First-principles data

We ran HSE on UPb2Tl3Te6 (space group C2/m, #12) and found that its calculated band gap is 0.74 eV.

When K2PaNp2Se6 (space group C2/m) is calculated with HSE, the calculated band gap is 2.12 eV.

When AgK2Rb3I6 (space group C2/m, #12) is calculated with r2SCAN+rVV10, the calculated band gap is 3.33 eV.

We ran r²SCAN on Zn4SiS6 (space group Cc, #9) and found that its calculated band gap is 2.23 eV.

We ran r2SCAN+U+rVV10 on TlAgMn2Br6 (space group C2/c) and found that its calculated band gap is 3.29 eV.

We ran HSE on Cu2NiS3 (space group Cc) and found that its calculated band gap is 0.00 eV.

We ran HSE on X1-thulium monosilicate (remark: 4f levels left out) and found that its calculated band gap is 6.52 eV.

When C18H16N2O6 (space group P-1, #2) is calculated with HSE, the calculated band gap is 3.27 eV.

We ran HSE on VMnF6 (space group P-1, #2) and found that its calculated band gap is 2.24 eV.

When VBaNa2Se4 (space group I-42m, #121) is calculated with HSE, the calculated band gap is 1.25 eV.

We ran r²SCAN on Pt2Ni3Fe (space group Fmmm, #69) and found that its calculated band gap is 0.00 eV.

When In(TeO3)Br (space group P21/c) is calculated with HSE, the calculated band gap is 4.19 eV.